We ran r2SCAN+rVV10 on hexafluoroacetylacetone (enol) adsorbed on bare hexagonal La2O3(0001) (non-dissociative adsorption, θ = 0.83 nm⁻²) and found that its shortest bond length between an C atom of the adsorbate and an La atom of the surface is 2.94 angstrom, its shortest bond length between an F atom of the adsorbate and an La atom of the surface is 2.90 angstrom, its shortest bond length between an O atom of the adsorbate and an La atom of the surface is 2.55 angstrom and its shortest bond length between an C atom of the adsorbate and an O atom of the surface is 1.40 angstrom.